When the metal atom (of those within 4 Å) whose 1s level changes most at interstitial H (charge +1) in amorphous In-Ga-Zn oxide (In:Ga:Zn = 3:2:1) is calculated with HSE06 ΔSCF on r²SCAN geometries (remark: not checked against measurements; a learned potential made the glass; without the cell's charged background, about 0.2 eV higher per unit of positive charge; some sites include a lasting rearrangement of the glass), the ΔEB(In 3d) relative to the In average in the defect-free film (minimum of 12 In sites) is -0.27 eV, the Eb(In 3d, highest of 12 In sites) − Eb(In 3d, defect-free film mean) is 0.72 eV, the ΔEB(Zn 2p) relative to the Zn average in the defect-free film (mean of 4 sites where the atom is Zn) is 0.39 eV, the ΔEB(Zn 2p) relative to the Zn average in the defect-free film (minimum of 4 Zn sites) is 0.18 eV and the Eb(Zn 2p, highest of 4 Zn sites) − Eb(Zn 2p, defect-free film mean) is 0.69 eV.
We ran RPBE on N diffusion along the coincidence interface between Mo (110) and the Ta-terminated (0001) face of WC-type TaN (15:14 coincidence cell, rotation angle 0.4°, TaN strained by 1.4% and -0.7%) (remark: the same calculation in r2SCAN missed its lab check; an idealized interface) and found that its Ea along [1̄11], with any defect formation energy included is 2.28 eV, its Ea along [11̄2], with any defect formation energy included is 2.28 eV, its minimum activation energy over directions, referenced to bulk diffusion is 1.59 eV and its Qgb,min − Q_bulk + E_seg is -0.53 eV.
When Co on Ga's site in Ga7AlAs8 (space group F-43m) (an ordered alloy, on the 4a site with 4 As neighbours at a mean 2.46 Å) is calculated with r²SCAN with HSE06 band edges (remark: spin-orbit coupling matters here, and is left out; less sure for a partly filled d or f shell; this method missed its lab check), the (0/-) defect level above the top of the valence band is 0.22 eV and the (0/-) defect level below the bottom of the conduction band is 1.26 eV.
We ran RPBE//rev-vdW-DF2 on H₂O(ads) → OH(ads) + H(ads) on Ru(0001) with 1.3 nm⁻² of preadsorbed 2,4-dimethylpentadienyl (1.59 nm² cell, dmpd: 2,4-dimethylpentadienyl) (remark: the clean surface's cell may differ in width) and found that its TS energy shift, covered minus clean surface, gas-referenced is -0.05 eV.
When the reaction HCl(g) → Cl(surface) + 1/2 H2(g) on initially bare Rh(111), after adsorbing 8.0 Cl per nm² (0.75 nm² cell) is calculated with rev-vdW-DF2//r²SCAN+rVV10 (remark: r2SCAN+rVV10 missed its lab check; r2SCAN+rVV10's magnetism here may be an artefact), the mean ΔE_rxn from zero up to this coverage is -0.92 eV.
When a surface Ir atom (bonded to 9 Ir, and to Ta of the adsorbate; 0.1 Å above the adsorbate-free surface's top heavy atom) beside intact adsorbed Ta(NtBu)(NEt2)3 on clean Ir(111) surface (surface coverage 0.63 nm⁻²) is calculated with r²SCAN ΔSCF on r²SCAN+rVV10 geometries (remark: its lab check passed, but had no case like this), the binding energy of the Ir 4f7/2 photoemission line (zero at the Fermi level, calibrated using one measured line) is 60.45 eV, the Ir 4f7/2 CLS relative to the substrate component is -0.36 eV, the initial-state component of the Ir 4f7/2 binding energy shift with respect to the substrate line is -0.54 eV and the Ir 4f7/2 core-level shift from the substrate line (final-state part only) is 0.18 eV.
We ran PBEsol on HSE06 geometries on a silver–magnesium defect pair (Ag_Zn–Mg_Zn) in wurtzite zinc oxide (space group P6₃mc, hexagonal) (charge +1, spin 1, about C1 symmetry, nucleus: Zn with 4 O at 1.95 to 2.01 Å, 3.41 Å from the atom with the most spin) and found that its quadrupole coupling constant of ⁶⁷Zn is 7.93 MHz and its Voronoi spin population of the atom is 0.012 electrons.
When the etch step (*Ge)2(*SiH)Ge• + Cl2(g) → (*Ge)2(*SiH)GeCl + Cl(g) (the dangling bond taking Cl from Cl2) on (2×1)-reconstructed Si₀.₅Ge₀.₅(100) surface with each dimer atom terminated by one hydrogen atom (1.22 nm² surface cell) is calculated with RPBE//r²SCAN+rVV10 (remark: not checked against measurements; one random arrangement of the alloy; without the halogen atom's spin-orbit coupling), the energy of adsorption before reaction (negative = favourable) is 0.10 eV.
When carbon on the magnesium site in MgZnSe₂ (space group P4̄m2, tetragonal) (chemically ordered alloy) is calculated with DD-RSH-CAM (remark: a further charge may be stable), the most positive stable charge state is 2 e and the lowest stable charge state is -2 e.
We ran binary-encounter-Bethe (BEB) theory on G0W0 levels//ωB97X-D3(BJ) on gaseous RuO2I (name: iododioxoruthenium) (remark: not checked against measurements) and found that its electron-impact total ionization cross section (TICS) at 10 eV is 0.00486 Å², its electron-impact total ionization cross section (TICS) at 12 eV is 0.636 Å², its electron-impact total ionization cross section (TICS) at 15 eV is 2.30 Å², its electron-impact total ionization cross section (TICS) at 20 eV is 5.18 Å², its electron-impact total ionization cross section (TICS) at 30 eV is 8.99 Å² and its electron-impact total ionization cross section (TICS) at 50 eV is 12.0 Å².
When strontium on the aluminum site in CuAu-ordered GaAlAs₂ (space group P4̄m2, tetragonal) (ordered alloy, chemical potentials referenced to the elemental phases) is calculated with r²SCAN with HSE06 band edges (remark: not converged with the cell's size; not checked against measurements), the defect formation energy with EF halfway between the VBM and CBM is 1.35 eV and the q minimizing the formation energy E_f(q) at EF = Eg/2 above the VBM is -1 e.
When a single Mg adatom on monolayer MoTe2 is calculated with transition-state theory on rev-vdW-DF2 with r²SCAN+rVV10's prefactor (remark: the same calculation in r2SCAN+rVV10 missed its lab check on barriers; only a scale, as the barrier is under 3 kT), the per-path rate constant for hopping in the lowest-barrier direction at 25 °C is 5.8e+11 s⁻¹, the per-path rate constant for hopping in the lowest-barrier direction at 100 °C is 8.3e+11 s⁻¹, the per-path rate constant for hopping in the lowest-barrier direction at 250 °C is 1.3e+12 s⁻¹ and the per-path rate constant for hopping in the lowest-barrier direction at 400 °C is 1.6e+12 s⁻¹.
When a manganese–vacancy defect pair (Mn_Ga–V_N) in wurtzite gallium nitride (charge +2, spin 3/2, about Cs symmetry, nucleus: Ga with 4 N at 1.94 to 1.98 Å, 3.27 Å from the atom with the most spin) is calculated with PBEsol on HSE06 geometries (remark: may be spin-contaminated; the isotropic part lacks core polarization), the Fermi contact term for ⁶⁹Ga is 27.6 MHz and the ⁶⁹Ga anisotropic hyperfine parameter b (A∥ = a + 2b) is 1.77 MHz.
We ran r2SCAN on a C_3≡Si• defect near the interface of SiO₂ on the polar faces of 4H-SiC (0.8 Å into the 4H-SiC from interface 1, the Si face, (0001), of 4H-SiC against SiO2, total charge 0, reaction: Si-H + H′2 → Si-H′ + HH′) (remark: one path at one site in one model; an end point may not be fully relaxed; the reactants have a lower arrangement; the same calculation in HSE06 missed its lab check) and found that its reactant-state energy measured from the neutral passivated site and a gas-phase H₂ molecule at infinite separation is 0.13 eV.
When the initial complex formed between Ta(CH₃O)Br₄ and CH₃OH in the gas phase before protolytic cleavage to Ta(CH₃O)₂Br₃ and HBr (multiplicity: singlet) is calculated with ωB97M-V//ωB97X-D3(BJ) (remark: not checked against measurements), the ΔH(298 K) relative to separated reactants is -96.4 kJ/mol.
When NbCl₅* + Si* → NbCl₄* + SiCl* on NbSi₂(101̄2) (Si termination, precovered with 13.7 Si per nm²) (surface cell area 1.53 nm²) is calculated with harmonic transition-state theory on RPBE//rev-vdW-DF2 (remark: a ligand has nearly left the adsorbed molecule; the surface itself rearranges; the layer has a lower arrangement that the search missed; may be too fast, as any rise to the separated fragments isn't counted), the log10 of the forward rate constant in s⁻¹ at 200 °C, per site at unit coverages is 4.4, the log10 of the forward rate constant in s⁻¹ at 300 °C, per site at unit coverages is 5.8 and the log10 of the forward rate constant in s⁻¹ at 400 °C, per site at unit coverages is 6.9.